DFT results

Mg at the W Σ3 (112) symmetric tilt GB with [1-10] tilt axis (bcc), one solute atom per 0.74 nm²
functional: RPBE
remark: the same calculation in r2SCAN missed its lab check
segregation energy at the most stable site, relative to a substitutional site in bulk W (negative = favorable segregation): -0.07 eV